Computed values

bare Ru(0001) surface, reaction HfCl4 → HfCl3* + Cl* at a full inhibitor layer of octylphosphonic acid (bound by OctPO3H2 → PC8H18O3* + ½ H2; 5.7 per nm²), 1.57 nm² cell; optB88-vdW//r²SCAN+rVV10 (remark: not checked against measurements; from a constrained structure, not a true saddle; includes a rearrangement of the surface); TS energy relative to separated reactants 3.38 eV; ETS − EIS, with the adsorbed state as initial state (IS) 3.90 eV; inhibitor-induced shift in transition-state energy (inhibited minus uninhibited surface, each at its best site) 5.63 eV
amorphous HfO2 with 6.7 OH per nm², reaction O-[C4H12NSi]* + Hf(OiPr)4 → O-Hf(OiPr)3* + [C4H12NSi]OiPr (Hf(OiPr)4 = tetraisopropoxohafnium) at a full inhibitor layer of bis(dimethylamino)dimethylsilane (bound by SiMe2(NMe2)2 + H* → SiC4H12N* + C2H7N; 1.7 per nm²), 1.19 nm² cell; ωB97M-V//r²SCAN+rVV10 (remark: not checked against measurements; one patch of a glass that a learned potential made); TS energy relative to separated reactants 0.67 eV; reaction energy from the separated reactants to the adsorbed products -1.30 eV; overall energy change of reaction from isolated reactants to isolated products -0.35 eV
bare W(110) surface, reaction [C4H9S]* + SiH(NMe2)3 → NMe2* + [C4H9S]SiH(NMe2)2 (SiH(NMe2)3 = tris(dimethylamino)silane) at a full inhibitor layer of butanethiol (bound by BuSH → C4H9S* + ½ H2; 6.1 per nm²), less one molecule per cell,, 1.48 nm² cell; rev-vdW-DF2//r²SCAN+rVV10 (remark: not checked against measurements; from a constrained structure, not a true saddle; the reference layer relaxed to a lower form); TS energy relative to separated reactants 4.19 eV; ETS − EIS, with the adsorbed state as initial state (IS) 4.69 eV
amorphous WO3 with 4.1 OH per nm² (a model of tungsten's native oxide), carrying the product of O-H* + Mo(MeCp)(CO)2(NO) → O-Mo(CO)2(NO)* + MeCpH, reaction Mo(CO)2(NO)* + H2 → Mo(CO)(NO)(H2)* + CO, 1.46 nm² cell; rev-vdW-DF2//r²SCAN+rVV10 (remark: not checked against measurements; an approximate top, which may be no true saddle; one patch of a glass that a learned potential made; the precursor's own reaction is doubtful); TS energy relative to separated reactants 1.10 eV
bare NiAl(110), reaction MoCl5 → MoCl4* + Cl* at a full inhibitor layer of butanethiol (bound by BuSH → C4H9S* + ½ H2; 6.5 per nm²), 0.92 nm² cell; r²SCAN+rVV10 (remark: not checked against measurements; a higher saddle may lie on the way; a surface atom is drawn up, over an unknown barrier; an unconfirmed saddle; the inhibitors move aside, over an unknown barrier); TS energy relative to separated reactants 0.60 eV
TiN(111) + 1 ML O (next-layer N sites) + 1/3 ML H (on O), reaction Ru(PhEt)(Et-chd) → Ru(PhEt)* + Et-chd (with further changes of bonds; Ru(PhEt)(Et-chd) = (1-ethyl-1,4-cyclohexadiene)(ethylbenzene)ruthenium), 0.93 nm² cell; r²SCAN+rVV10 (remark: this method missed its lab check on barriers; from a constrained structure, not a true saddle); TS energy relative to separated reactants -0.10 eV
bare TaN(100), cubic phase, distorted, reaction Ta(NMe2)5 → Ta(NMe2)4* + NMe2* (Ta(NMe2)5 = pentakis(dimethylamido)tantalum) at a full inhibitor layer of bis(dimethylamino)dimethylsilane (bound by SiMe2(NMe2)2 → SiC4H12N* + C2H6N*; 1.3 per nm²), less one molecule per cell,, 1.54 nm² cell; rev-vdW-DF2//r²SCAN+rVV10 (remark: not checked against measurements; from a constrained structure, not a true saddle; its electronic state is in doubt; the ideal slab's distortion is peculiar to this cell); TS energy relative to separated reactants -1.36 eV; ETS − EIS, with the adsorbed state as initial state (IS) 0.04 eV; inhibitor-induced shift in transition-state energy (inhibited minus uninhibited surface, each at its best site) 0.65 eV
amorphous SiO2 with 4.1×10¹⁴ OH/cm², reaction O-H* + MoO2Cl2 → O-MoO2Cl* + HCl at a full inhibitor layer of (dimethylamino)dimethyl(octyl)silane (bound by SiMe2(nOct)(NMe2) + H* → SiC10H23* + C2H7N; 2.8 per nm²), 1.45 nm² cell; rev-vdW-DF2//r²SCAN+rVV10 (remark: not checked against measurements; an unconfirmed saddle; one patch of a glass that a learned potential made; the slab has a lower form); TS energy relative to separated reactants 1.74 eV; ETS − EIS, with the adsorbed state as initial state (IS) 2.32 eV
amorphous Si3N4 with 4.3 NH2 and 4.3 NH per nm², reaction N-H* + MoO2Cl2 → N-MoO2Cl* + HCl at a full inhibitor layer of octylphosphonic acid (bound by OctPO3H2 + NH2* → PC8H18O3* + NH3; 4.3 per nm²), less one molecule per cell,, 1.16 nm² cell; optB88-vdW//r²SCAN+rVV10 (remark: not checked against measurements; an unconfirmed saddle; its edge-sharing tetrahedra may be unusually reactive; one patch of a glass that a learned potential made; the reference layer relaxed to a lower form; the slab has a lower form); TS energy relative to separated reactants 0.86 eV; ETS − EIS, with the adsorbed state as initial state (IS) 1.52 eV
bare Cu(100), reaction Ru(tmm)(CO)3 → Ru(tmm)(CO)2* + CO* (Ru(tmm)(CO)3 = tricarbonyl(trimethylenemethane)ruthenium) at a full inhibitor layer of butanethiol (bound by BuSH → C4H9S* + ½ H2; 5.9 per nm²), less one molecule per cell,, 1.01 nm² cell; r²SCAN+rVV10 (remark: not checked against measurements; the reference layer relaxed to a lower form); TS energy relative to separated reactants 1.45 eV; ETS − EIS, with the adsorbed state as initial state (IS) 1.89 eV; inhibitor-induced shift in transition-state energy (inhibited minus uninhibited surface, each at its best site) 2.69 eV
bare Pt(111), reaction MoCl5 → MoCl4* + Cl* at a full inhibitor layer of butanethiol (bound by BuSH → C4H9S* + ½ H2; 5.4 per nm²), less one molecule per cell,, 1.67 nm² cell; rev-vdW-DF2//r²SCAN+rVV10 (remark: not checked against measurements; from a constrained structure, not a true saddle; the inhibitors move aside, over an unknown barrier); TS energy relative to separated reactants -0.54 eV; ETS − EIS, with the adsorbed state as initial state (IS) 0.71 eV; inhibitor-induced shift in transition-state energy (inhibited minus uninhibited surface, each at its best site) 1.82 eV
clean TiSi2(001) with the C54 structure, reaction Hf(NMe2)4 → C8H23HfN4* + H* (by C-H scission; Hf(NMe2)4 = tetrakis(dimethylamido)hafnium) at a full inhibitor layer of ethanol (bound by EtOH → C2H5O* + H*; 5.1 per nm²), less one molecule per cell,, 1.57 nm² cell; optB88-vdW//r²SCAN+rVV10 (remark: not checked against measurements; a lower path may exist; the inhibitors move aside, over an unknown barrier; the slab has a lower form); TS energy relative to separated reactants 0.77 eV; ETS − EIS, with the adsorbed state as initial state (IS) 1.82 eV; inhibitor-induced shift in transition-state energy (inhibited minus uninhibited surface, each at its best site) 3.08 eV
amorphous Al2O3 with 7.2×10¹⁴ OH/cm², reaction O-H* + AlMe2(OiPr) → O-AlMe2* + iPrOH (AlMe2(OiPr) = isopropoxodimethylaluminium) at a full inhibitor layer of (dimethylamino)trimethylsilane (bound by SiMe3(NMe2) + H* → SiC3H9* + C2H7N; 2.7 per nm²), 1.11 nm² cell; HSE06-D3(BJ)//r²SCAN+rVV10 (remark: not checked against measurements; one patch of a glass that a learned potential made; the slab has a lower form; the top may be a constrained point on the way into the layer); TS energy relative to separated reactants -0.21 eV; ETS − EIS, with the adsorbed state as initial state (IS) 1.09 eV
adsorbate-free (010) face of NiSi (Miller indices referred to the Pnma cell with b shortest), reaction Hf(NMe2)4 → C8H23HfN4* + H* (by C-H scission; Hf(NMe2)4 = tetrakis(dimethylamido)hafnium) at a full inhibitor layer of butanethiol (bound by BuSH → C4H9S* + H*; 4.4 per nm²), 1.13 nm² cell; r²SCAN+rVV10 (remark: not checked against measurements; the slab has a lower form); TS energy relative to separated reactants 1.89 eV; inhibitor-induced shift in transition-state energy (inhibited minus uninhibited surface, each at its best site) 4.32 eV
La2O3(0001) (hexagonal, hydroxylated, 10.0 OH/nm²), reaction HfCl4 → HfCl3* + Cl* at a full inhibitor layer of aniline (bound by aniline + OH* → C6H6N* + H2O; 3.3 per nm²), less one molecule per cell,, 1.20 nm² cell; rev-vdW-DF2//r²SCAN+rVV10 (remark: not checked against measurements; from a constrained structure, not a true saddle; the inhibitors move aside, over an unknown barrier; the slab has a lower form; the surface has many forms, and lower ones may exist); TS energy relative to separated reactants -1.00 eV; ETS − EIS, with the adsorbed state as initial state (IS) 0.47 eV; inhibitor-induced shift in transition-state energy (inhibited minus uninhibited surface, each at its best site) 1.73 eV
(0001) facet of wurtzite-type ZnO bearing 5.6 bridging hydroxyl (OH) groups per square nanometer, reaction O-[C3H9Si]* + MoO2Cl2 → O-MoOCl2(O[C3H9Si])* at a full inhibitor layer of (dimethylamino)trimethylsilane (bound by SiMe3(NMe2) + H* → SiC3H9* + C2H7N; 2.8 per nm²), less one molecule per cell,, 1.44 nm² cell; r²SCAN+rVV10 (remark: not checked against measurements; an unconfirmed saddle; other bonds change too; the polar slab has an unscreened field); TS energy relative to separated reactants -0.13 eV; ETS − EIS, with the adsorbed state as initial state (IS) 2.25 eV